Simulation summary

At the r2SCAN+rVV10 level, the removal of one surface atom as TiF4(g) on clean SrO-terminated tetragonal SrTiO3(001) surface after substitution of 2.5 O nm⁻² by 2 F each (1.21 nm² slab cell) (remark: not checked against measurements; an upper bound) shows an energy required for removal at the least strongly held site found, any ligands being taken from the surface of 9.04 eV.
At the HSE06//r2SCAN+rVV10 level, the removal of one surface atom as GeCl(g) on Ge(111) covered by 1 ML Cl (one per top Ge atom) (1.25 nm² slab cell) (remark: not checked against measurements; an upper bound) shows an energy required for removal at the least strongly held site found, any ligands being taken from the surface of 4.50 eV.
According to rev-vdW-DF2//r2SCAN+rVV10, the removal of one surface atom as H2O(g) on initially bare anatase TiO2(001), after adsorbing 10.9 HCl per nm² (1.28 nm² cell) (remark: not checked against measurements; a rebuilt layer, which a real surface needn't reach; an upper bound; may include the layer's own relaxation; the starting surface has a lower form) has an energy required for removal at the least strongly held site found, any ligands being taken from the surface of 0.75 eV.
At the rev-vdW-DF2//r2SCAN+rVV10 level, the removal of one surface atom as SiI(g) on silicon (100) surface, initially bare with p(2×2) buckled dimers, with 3.4 × 10¹⁴ I atoms/cm² adsorbed (1.18 nm² slab cell) (remark: not checked against measurements; an upper bound) shows an energy required for removal at the least strongly held site found, any ligands being taken from the surface of 5.40 eV.
According to RPBE//r2SCAN+rVV10, the removal of one surface atom as Co(g) on H-adsorbed Co(0001) (θ = 1.6 H/nm², initially adsorbate-free surface) (0.63 nm² slab cell) (remark: not checked against measurements; an upper bound; its electronic state is in doubt) has an energy required for removal at the least strongly held site found, any ligands being taken from the surface of 5.49 eV.
At the RPBE//r2SCAN+rVV10 level, the removal of one surface atom as IrBr3(g) on Br-adsorbed Ir(100) (θ = 13.6 Br/nm², initially adsorbate-free surface) (1.18 nm² slab cell) (remark: not checked against measurements; a rebuilt layer, which a real surface needn't reach; an upper bound) shows an energy required for removal at the least strongly held site found, any ligands being taken from the surface of 0.55 eV.
At the r2SCAN+rVV10 level, the removal of one surface atom as Nb(g) on O-adsorbed Nb(110) (θ = 1.1 O/nm², initially adsorbate-free surface) (0.92 nm² slab cell) (remark: not checked against measurements; an upper bound) shows an energy required for removal at the least strongly held site found, any ligands being taken from the surface of 7.81 eV.
At the RPBE//r2SCAN+rVV10 level, the removal of one surface atom as SiCl(g) on H-terminated 4H-SiC(000-1) (one H per top C) with 9.2 H per nm² replaced by Cl (0.98 nm² slab cell) (remark: not checked against measurements; a rebuilt layer, which a real surface needn't reach; an upper bound; on the hexagonally stacked one of this polytype's two terraces) shows an energy required for removal at the least strongly held site found, any ligands being taken from the surface of 4.69 eV.
According to r2SCAN+rVV10, the removal of one surface atom as Ti(g) on C54-TiSi2(001), restructured from the clean surface, after adsorbing 0.6 F per nm² (1.57 nm² slab cell) (remark: not checked against measurements; a rebuilt layer, which a real surface needn't reach; an upper bound) has an energy required for removal at the least strongly held site found, any ligands being taken from the surface of 6.91 eV.
At the rev-vdW-DF2//r2SCAN+rVV10 level, the removal of one surface atom as NH3(g) on slab of GaN(0001) passivated with NH2 on ¾ of its uppermost Ga atoms and NH3 on the remaining ¼, at an added HF coverage of 1.9 per nm² (1.05 nm² slab cell) (remark: not checked against measurements; an upper bound; the polar slab has an unscreened field) shows an energy required for removal at the least strongly held site found, any ligands being taken from the surface of 0.29 eV.
According to RPBE//r2SCAN+rVV10, the removal of one surface atom as W(g) on I-adsorbed W(110) (θ = 1.2 I/nm², initially adsorbate-free surface) (0.85 nm² slab cell) (remark: not checked against measurements; an upper bound) has an energy required for removal at the least strongly held site found, any ligands being taken from the surface of 8.97 eV.
According to r2SCAN+rVV10, the removal of one surface atom as LaF3(g) on hexagonal La2O3(0001), initially bare, with 7.5 O per nm² each replaced by 2 F (1.20 nm² slab cell) (remark: not checked against measurements; a rebuilt layer, which a real surface needn't reach; an upper bound) has an energy required for removal at the least strongly held site found, any ligands being taken from the surface of 8.26 eV.
According to HSE06//r2SCAN+rVV10, the removal of one surface atom as ZnCl2(g) on surface of amorphous InGaZnO4, initially clean, with HCl adsorbed at an areal density of 12.0 nm⁻² (1.16 nm² slab cell) (remark: not checked against measurements; a rebuilt layer, which a real surface needn't reach; an upper bound; one patch of a glass that a learned potential made) has an energy required for removal at the least strongly held site found, any ligands being taken from the surface of 1.60 eV.
At the rev-vdW-DF2//r2SCAN+rVV10 level, the removal of one surface atom as GeO(g) on initially bare Si0.5Ge0.5(100)-p(2×2) with buckled dimers after adsorption of 9.8 O per nm² (1.23 nm² slab cell) (remark: not checked against measurements; a rebuilt layer, which a real surface needn't reach; an upper bound; one random arrangement of the alloy) shows an energy required for removal at the least strongly held site found, any ligands being taken from the surface of 5.17 eV.
According to RPBE//r2SCAN+rVV10, the removal of one surface atom as H2O(g) on HBr-dosed m-HfO2(-111), initially clean, at an uptake of 5.3 HBr nm⁻² (1.31 nm² slab cell) (remark: not checked against measurements; a rebuilt layer, which a real surface needn't reach; an upper bound) has an energy required for removal at the least strongly held site found, any ligands being taken from the surface of 0.67 eV.
At the RPBE//r2SCAN+rVV10 level, the removal of one surface atom as AuF3(g) on F-adsorbed Au(111) (θ = 3.4 F/nm², initially adsorbate-free surface) (0.87 nm² slab cell) (remark: not checked against measurements; an upper bound) shows an energy required for removal at the least strongly held site found, any ligands being taken from the surface of 1.93 eV.